Task: estimate the r²SCAN result for the complex formed by a substitutional Mg impurity at the Si site and a F interstitial (Mg_Si–F_i) in 4H-carborundum (on the hexagonal site of Si, net spin 0 μB at charge -1 and 1 μB at charge -2, in a metastable form at charge -1) (remark: a lower electronic state was found; one charge is never the lowest (negative U); such values missed their lab check).
Answer: Franck–Condon energy EFC in final charge state -1, from the ground-state geometry of initial charge state -2 1.10 eV

Q: What does PBEsol ΔSCF on r²SCAN+rVV10 geometries give for an O atom (in CH3O3S; bonded to S, and to Sn of the surface) of the adsorbed product of the step OH* + MeSO3H → O3SMe* + H2O on rutile SnO2(110) hydroxylated to 4.7 terminal OH and 4.7 bridging OH per nm² (coverage 0.78 per nm²) (remark: not checked against measurements; the product may have lower forms)?
A: The O 1s XPS chemical shift from O bound to S in gas-phase methanesulfonic acid (MSA) is -1.26 eV.

Task: estimate the HSE06-D3(BJ)//r²SCAN+rVV10 result for the etch step (*N)3SiF + CF4(g) → (*N)2SiF2 + *N(CF3) (CF4 breaking the Si-N back bond) on F/NH-terminated a-Si3N4 (4.3 F/nm², 4.3 NH/nm²) (at the Si that starts bonded to F at 1.58, N at 1.73, N at 1.77 and N at 1.80 Å, whose 1.73 Å bond breaks, 1.16 nm² cell) (remark: r2SCAN+rVV10 missed its lab check on barriers; a lower path may exist; a structure isn't fully relaxed; its edge-sharing tetrahedra may be unusually reactive; its electronic state is in doubt; one patch of a glass that a learned potential made; one site of one small amorphous model; the surface is metastable, as it has a lower form).
Answer: forward barrier from the adsorbed state 4.14 eV, saddle-point energy relative to the separated-reactant asymptote 3.91 eV, reverse barrier 3.01 eV and effective activation energy Ea,eff (greatest rise from any state to any later state) 4.14 eV

Q: What does DD-PBE0 on HSE06 geometries give for Co on Ge's site in diamond-cubic Ge (Fd-3m) (at the measured lattice, charge -1, spin 1, about C3v symmetry, nucleus: Ge with 4 Ge at 2.44 to 2.46 Å, 3.98 Å from the atom with the most spin, mean of 6 alike) (remark: a mean over unlike nuclei or directions; sensitive to the k-mesh; the isotropic part lacks core polarization)?
A: The isotropic ⁷³Ge hyperfine constant is -7.31 MHz and the uniaxial part (A∥ − A_iso)/2 of the Ge-73 hyperfine tensor is -0.46 MHz.